We ran DD-PBE0 on HSE06 geometries on the complex formed by an Y-on-La substitution and a Si-on-La substitution (Y_La–Si_La) in hexagonal La2O3 (charge 0, spin 1/2, about Cs symmetry, nucleus: La with 7 O at 2.39 to 2.88 Å, 3.69 Å from the atom with the most spin, mean of 2 alike) (remark: this charge is never the stable one; the isotropic part lacks core polarization) and found that its isotropic part of the ¹³⁹La hyperfine tensor is 26.7 MHz and its lanthanum-139 axial hyperfine parameter b (with A∥ = a + 2b) is 9.90 MHz.